## bare anatase TiO2(101), etch step *OH + *OH → *O + H2O(g) (H2O forming from OH and a neighbouring OH; once the site has reacted with 2 HBr), 1.16 nm² cell
r2SCAN+rVV10 results
O-H distance at the transition state (a bond that the reaction forms): 1.20 Å
scissile O–H bond length in the transition structure: 1.28 angstrom
transition-state O-Ti bond length, shorter of the two bonds broken: 2.16 angstrom
O···Ti distance in the TS, longer of the two bonds that break: 2.21 angstrom
lower bound on the wavenumber of the unstable (imaginary) mode at the TS: 923 cm-1